At the transition-state theory on rev-vdW-DF2//r2SCAN+rVV10 level, the etch step (*Si)SiF3 → *SiF + SiF2(g) (SiF2 leaving; once the site has reacted with 2 F2) on Si(111) with one F on each top Si atom (periodic surface cell, 1.15 nm² in area) (remark: r2SCAN+rVV10 missed its lab check on barriers; an adsorbed atom starts beneath the surface; the products lie above the transition state; the saddle may be that of another motion) shows a log10 of the rate constant of crossing the barrier in s⁻¹ (25 °C) of -14.8, a log10 of the rate constant of crossing the barrier in s⁻¹ (250 °C) of -2.7 and a log10 of the rate constant of crossing the barrier in s⁻¹ (600 °C) of 3.8.
According to r2SCAN with semicore states, an O atom (bonded to 1 In and 3 Zn at 1.98 to 2.05 Å) in low-density a-InGaZnO4 (ρ = 5.53 g/cm³) (quenched, defect-free, sample ID 8) (remark: such values missed their lab check; a learned potential made the glass; the sign means little, as η is near 1) has a quadrupole coupling C_Q of ¹⁷O of 3.04 MHz.
According to TASK, H_i near the pseudomorphic Si0.75Ge0.25/Si(001) interface (8.3-Å depth in Si0.75Ge0.25 relative to interface 1, 2 Si first neighbours at q = +1 versus 1 at q = -1) (remark: one site in one model; the same calculation in HSE06 missed its lab check) has an effective correlation energy U (charge 0) of -0.40 eV.
At the r2SCAN meta-GGA level, a single Ca atom inserted into an amorphous SiN:H network with 20 at.% H (in the 0 charge state, mean over the most stable site of each cell) (remark: not checked against measurements; the glass is a bond-switching model; the guest binds to a flaw of the glass in some cells) shows a solution energy (against bulk Ca) of -2.38 eV and a solution energy (against a free Ca atom) of -4.48 eV.
At the B2GP-PLYP-D3(BJ)//ωB97X-D3(BJ) level, gaseous PdOBr (name: bromooxopalladium) (remark: the doublet is spin-contaminated, so the true gap may differ much) shows an electronic energy of the doublet relative to the quartet of 0.37 eV.
At the ωB97M-V/C-PCM//B3LYP-D4 level, the aqueous cleavage of the Si-O bond of SiH(OH)2-OSiH3 (a cluster model of hydrogen silsesquioxane) by HF2⁻ (3 further explicit waters, etchant at 1 mol/L, associative path) (remark: this method missed its lab check; the change with temperature is unreliable) shows a log10 of the Eyring rate per bond in s⁻¹ (80 °C, 1 mol/L of etchant) of 5.3.
According to GGA-PBEsol, InPd2La2 [P4/mbm, #127] (DFT-r2SCAN optimised crystal structure) has a mean Fermi velocity of 4.08 ×10⁵ m/s.
According to r2SCAN-D4//ωB97X-D3(BJ), the CF3CF⁺ + F + 2e⁻ channel in electron ionization of gaseous C2F5 (parent molecule: pentafluoroethyl radical) (remark: not checked against measurements) has a thermochemical threshold energy at 0 K of 15.16 eV.
According to LAK + defect scattering theory, a substitutional Cl impurity at the Ru site in AlRu [Pm-3m, #221] (remark: not checked against measurements) has a residual resistivity in the dilute limit of 12.7 μΩ cm per at.%.
According to transition-state theory on rev-vdW-DF2//r2SCAN+rVV10, the reaction MoO2Cl* + H2 → MoHO2* + HCl on TiN(111), with a full layer of O in the places of the next N, and H on one O in three, carrying the product of O-H* + MoO2Cl2 → O-MoO2Cl* + HCl (surface cell area 0.93 nm², p = 10 Pa) (remark: not checked against measurements; a structure isn't fully relaxed; includes a surface proton's move; with estimated vibrations) has a Arrhenius activation energy of the reaction from the adsorbed state (250 °C) of 1.40 eV and a log10 of the rate constant of the reaction from the adsorbed state in s⁻¹ (250 °C) of -1.7.
At the scalar-relativistic MP2 level, an isolated pair of neutral B and Ar atoms (lowest electronic state found, relative to the separate atoms) (remark: not checked against measurements) shows an interaction energy (1.3 Å apart) of 7.966 eV, an interaction energy (1.4 Å apart) of 5.489 eV, an interaction energy (1.5 Å apart) of 3.923 eV, an interaction energy (1.6 Å apart) of 2.899 eV, an interaction energy (1.8 Å apart) of 1.689 eV and an interaction energy (2 Å apart) of 1.005 eV.
At the rev-vdW-DF2 level, the reaction Co(tmeda)* → Co(CH3N(CH2)CH2CH2N(CH3)CH3)* + H* on Si-terminated CoSi2(111) (tmeda: tetramethylethylenediamine) (remark: this method puts whole depositions too far uphill) shows a reaction energy (each species adsorbed separately) of 0.10 eV.
At the scalar-relativistic r2SCAN level, an isolated K⁰–Sb⁰ atom pair (lowest-lying electronic state obtained) shows an energy of the next electron configuration found above the lowest (1 Å apart) of 0.38 eV, an energy of the next electron configuration found above the lowest (2 Å apart) of 0.86 eV, an energy of the next electron configuration found above the lowest (2.2 Å apart) of 0.04 eV, an energy of the next electron configuration found above the lowest (2.4 Å apart) of 0.60 eV, an energy of the next electron configuration found above the lowest (2.6 Å apart) of 0.21 eV and an energy of the next electron configuration found above the lowest (2.8 Å apart) of 0.06 eV.
According to rev-vdW-DF2, CH3C(CH)CHC(CH3)CH2O* + O* → CH3C(C)CHC(CH3)CH2O* + OH* on Ru(10-11) (remark: not checked against measurements) has a reaction energy (each species adsorbed separately) of 0.09 eV.
At the DFT-LDA level, Gd-doped wurtzite Al0.83Sc0.17N with Gd on 2.08% of cation sites (stress-free, Al39Sc8GdN48 SQS supercell, one configuration) (remark: the same calculation in r2SCAN+rVV10 missed its lab check) shows an optical permittivity perpendicular to c of 5.03 and an optical permittivity along c of 5.24.
According to HSE06 ΔSCF on r2SCAN+rVV10 geometries, a surface Si atom (bonded to 3 O, and to O of the adsorbate; 3.5 Å below the adsorbate-free surface's top heavy atom) beside reacted HCHO (inserted into a surface Si-O bond) on amorphous SiO2 with 4.1 OH per nm² (coverage 0.69 per nm²) (remark: its lab check passed, but had no case like this; one small patch, and a learned potential made the glass; the surface is metastable, as it has a lower form; other products may be lower) has a core-level Si 2p3/2 binding energy (from the vacuum level of the adsorbate-free surface, calibrated to one measured line) of 108.87 eV and a core-level Si 2p3/2 binding-energy shift (relative to the substrate's own line) of -0.04 eV.